DFT results

We ran PET-OMat-S (machine-learned potential) on hexagonal C2MoV (P63/mmc, No. 194) and found that its elastic constant C44 is 185.7 GPa, its Poisson's ratio (Hill average) is 0.242, its longitudinal speed of sound in a polycrystal is 8.958 km/s, its transverse speed of sound in a polycrystal is 5.229 km/s and its elastic Debye temperature is 804.8 K.
We ran MACE-MPA-0 (machine-learned potential) on tetragonal AgPdZr (P4/nmm, No. 129) and found that its elastic constant C44 is 50.94 GPa and its Poisson's ratio (Hill average) is 0.334.
When tetragonal AlCuPd2 (I4/mmm, No. 139) is calculated with PET-OMat-S (machine-learned potential), the elastic constant C44 is 82.99 GPa, the Poisson's ratio (Hill average) is 0.342, the longitudinal speed of sound in a polycrystal is 5.063 km/s, the transverse speed of sound in a polycrystal is 2.479 km/s and the elastic Debye temperature is 344.6 K.
When tetragonal Ca3GaN3 (P4/mmm, No. 123) is calculated with DFT-HSE06, the elastic constant C44 is 26.64 GPa, the Poisson's ratio (Hill average) is 0.277, the longitudinal speed of sound in a polycrystal is 6.212 km/s, the transverse speed of sound in a polycrystal is 3.453 km/s and the elastic Debye temperature is 450.2 K.